DFT results

Compound; Symmetry; System; Method; Remark; Result
P-4m2 Si₃Ge with 7.5×10²⁰ V atoms/cm³ occupying 2.08% of the Si positions; -; ordered alloy, periodic array of neutral dopants, site beside 2 Si and 2 Ge, at the undoped r2SCAN lattice, site symmetry mm2, no spin-orbit coupling; HSE06 on r2SCAN geometries; "not checked against measurements; another form is close in energy, and other methods may prefer it"; "ΔEV on doping (host-core aligned) -0.163 eV; VBM spectral weight 79 %; fraction of the valence band edge state on vanadium 10 %; difference in valence band edge energy between spin channels (minority minus majority) 0.166 eV; energy shift of the bottom of the conduction band on doping, with the cores of the host atoms lined up 0.064 eV; band-unfolding weight of the CBM state 87 %"
hydroxylated bixbyite In₂O₃(111) surface with a bridging OH density of 3.4 nm⁻²; -; "reaction O-H* + O-ZnEt* → (O)2Zn* + C2H6 (later ligand exchange; following O-H* + ZnEt2 → O-ZnEt* + C2H6; the grafted Zn is bonded to one O and one OH of the surface), 1.78 nm² cell"; transition-state theory on RPBE//r2SCAN+rVV10; "r2SCAN+rVV10 missed its lab check on barriers; may be largely strain"; "log10 of the rate constant in s⁻¹ at 100 °C -9.6; log10 of the rate constant in s⁻¹ at 200 °C -4.9; log10 of the rate constant in s⁻¹ at 300 °C -1.9; log10 of the rate constant in s⁻¹ at 400 °C 0.2"
reaction Hf(N(CH3)2)3(Cp)* → Hf(CH3NCH2)(N(CH3)2)2(Cp)* + H* on Si-terminated HfSi(210) (axes b < c < a); -; -; harmonic transition-state theory on rev-vdW-DF2; "this method missed its lab check on barriers; DFT didn't follow the whole path"; "log₁₀ of the forward rate constant kf (s⁻¹) at 200 °C 4.5; log₁₀ of the forward rate constant kf (s⁻¹) at 300 °C 5.8; log₁₀ of the forward rate constant kf (s⁻¹) at 400 °C 6.7; log10 of the backward rate constant in site⁻¹ s⁻¹ at 300 °C and unit coverages 2.9; log10 of the reactive sticking coefficient at 300 °C -1.3"
Ge; Fd3̄m, #227; interstitial He at the perfect screw dislocation, Burgers vector 1/2⟨110⟩, line along ⟨110⟩, core structure: glide set, reconstructed with a double period, one defect per 16.1 Å of line; DFT (r2SCAN); -; "He nearest-neighbour distance at the dislocation core (q = 0) 2.80 angstrom; q_Löwdin(He) at the dislocation core, defect charge q = 0 0.03 e; distance from the dislocation core center to the most stable site, q = 0 2.1 angstrom; percentage excess in Voronoi volume, in the pristine core, at its preferred site in charge state 0 3.5 %"
SiO₂ on biaxially strained Si₀.₇₅Ge₀.₂₅(110) (in-plane lattice constant of Si); -; Si dangling bond (backed by three Si, a centre of the Pb family) near the interface, 0.9 Å into the Si0.75Ge0.25 from interface 1, total charge 0, reaction: Si• + H2S → Si-SH + H; hybrid DFT (HSE06); "one path at one site in one model; the bonds that change differ from those named; the released atom ends up bonded, not free; the products have a lower arrangement; not checked against measurements"; ΔEFS vs. DB⁰ + H₂S(g) 0.71 eV
protonolysis reaction Sn(CH₃)₄(g) + CH₃OH(g) → Sn(CH₃O)(CH₃)₃(g) + CH₄(g); -; -; transition-state theory with Eckart tunneling on r2SCAN-D4//ωB97X-D3(BJ); the same calculation in ωB97M-V missed its lab check on rates; "log10(k∞/cm³ molecule⁻¹ s⁻¹) at 100 °C -29.2; log10(k∞/cm³ molecule⁻¹ s⁻¹) at 200 °C -25.9; log10(k∞/cm³ molecule⁻¹ s⁻¹) at 300 °C -23.7; log10(k∞/cm³ molecule⁻¹ s⁻¹) at 400 °C -22.2"
bare β-Si3N4(0001); -; reaction ZrCp(NMe2)3 → Zr(C5H5)(NMe2)2* + NMe2* (dissociative adsorption), 1.50 nm² cell; transition-state theory on r2SCAN+rVV10; this method missed its lab check on barriers; "decadic logarithm of the unimolecular rate constant (s⁻¹) for reaction of the adsorbed complex at 100 °C -3.7; decadic logarithm of the unimolecular rate constant (s⁻¹) for reaction of the adsorbed complex at 200 °C -0.3; decadic logarithm of the unimolecular rate constant (s⁻¹) for reaction of the adsorbed complex at 300 °C 2.0; decadic logarithm of the unimolecular rate constant (s⁻¹) for reaction of the adsorbed complex at 400 °C 3.6"
regular O atom (as a self-trapping site) near the interface of amorphous HfO2 on amorphous In3GaZn2O8; -; 1.3 Å into the amorphous In3GaZn2O8 from interface 1, at a site bonded to 1 Hf + 2 In, Fermi level at the VBM of amorphous In3GaZn2O8; DFT (r2SCAN); "one site in one model; not checked against measurements"; "formation energy for charge +2 with the neutral as-built site as zero 1.47 eV; formation energy for charge 0 with the neutral as-built site as zero 0.00 eV"
NH3 on Se's site in free-standing monolayer 2H-WSe2; -; -; dielectric-dependent range-separated hybrid r2SCAN; such values missed their lab check; "(2+/+) CTL above the VBM 0.40 eV; (2+/+) CTL below the CBM 2.18 eV; (+2/+1) charge transition level relative to the vacuum level -5.37 eV"
GaN (gallium nitride); -; Irᵢ center, charge -1; DFT (r2SCAN); -; "average Bader charge of 2 N atoms 2.1 Å from the defect center -1.50 e; atoms-in-molecules (AIM) charge of one gallium atom 2.2 Å from the defect's center 1.22 e; average Bader charge of 2 Ga atoms 2.4 Å from the defect center 1.57 e; atoms-in-molecules (AIM) charge of one nitrogen atom 2.5 Å from the defect's center -1.58 e; average Bader charge of 2 Ga atoms 2.5 Å from the defect center 1.60 e; atoms-in-molecules (AIM) charge of one nitrogen atom 3.0 Å from the defect's center -1.57 e"
HfZrO4; Pc; Ga on Hf's site next to Ta on Hf's site, polar orthorhombic phase, Hf and Zr in alternate (001) planes, charge -1, spin 1/2, about C1 symmetry, nucleus: O with 1 Ta at 2.04 Å, 1 Zr at 2.13 Å and 1 Hf at 2.15 Å, 2.04 Å from the atom with the most spin; DD-PBE0 on HSE06 geometries; -; "¹⁷O hyperfine coupling (Axx + Ayy + Azz)/3 3.97 MHz; A_dip(¹⁷O) (A∥ = A_iso + 2A_dip) -3.60 MHz; electric quadrupole interaction constant eQV_zz/h of O-17 2.51 MHz; N↑ − N↓ in the atom's Voronoi cell 0.043 electrons"
Au segregated to the coincidence interface between Mo(110) and body-centered cubic Ta(110); -; one solute atom per 0.63 nm², matched at 9:8 surface cells, rotated by 19.5°, Ta strained by 1.1% and 1.1%; RPBE; "the same calculation in r2SCAN missed its lab check; an idealized interface, with no sites tried inside the Ta; an atom of the conductor has entered the other material"; Rice-Wang change in work of separation per solute atom, solute on the Ta fracture surface (negative if embrittling) -2.56 eV
polar Pca2₁ phase of HfO₂ with 3.12 cat.% Sr and compensating vacancies on 1.56% of O sites; -; (001) film at +2% biaxial strain, one quasi-random Hf31SrO63 cell, uniform polarization reversal with the polar and spacer layers swapping roles; r2SCAN+rVV10; "this method missed its lab check; the path passes a structure below both polar states; real films switch at far lower fields"; "intrinsic switching field from the maximum slope of the energy path, forward 20.2 MV/cm; intrinsic Ec from the steepest slope of the path (backward) 14.2 MV/cm"
SF₆/hexagonal La₂O₃(0001) (clean); -; coverage 0.83 per nm², reacted: split into SF4 (on La) and 2 × F (on La), 2 S-F bonds opened; ωB97M-V//r2SCAN+rVV10; "not checked against measurements; other products may be lower"; ΔE_ads, reactive, from the gas phase (exothermic < 0) -1.53 eV
the aqueous cleavage of the Si-Si bond of SiF3-SiF3 (a cluster model of silicon) by F⁻; -; 3 further explicit waters, etchant at 1 mol/L, associative path; LC-ωPBE-D3(BJ)/SMD//B3LYP-D4; this method missed its lab check; "ΔG of the reactant complex vs. separated reactants (25 °C) 17.7 kJ mol⁻¹; ΔG of the first intermediate (adduct) vs. separated reactants at 25 °C -45.3 kJ mol⁻¹; relative Gibbs energy of TS2 at 25 °C (forming Si–F bond, 3 H transfers, separated reactants = 0) -25.8 kJ mol⁻¹; relative Gibbs energy of the adduct INT2 (25 °C, separated reactants as zero) -69.4 kJ mol⁻¹; ΔG(TS3) vs. separated reactants, Si–Si bond breaking, T = 25 °C -5.3 kJ mol⁻¹; Gibbs free energy of intermediate 3 (bond cleaved, new group on the central atom) relative to the separated reactants at 25 °C -20.7 kJ mol⁻¹"
product complex of the gas-phase protolysis Al(CH3CH(CH3)O)(CH3)2 + CH3SH → Al(CH3S)(CH3)2 + CH3CH(CH3)OH; -; singlet; PBE0-D3(BJ)//ωB97X-D3(BJ); not checked against measurements; ΔH(298 K) relative to separated reactants -64.9 kJ mol⁻¹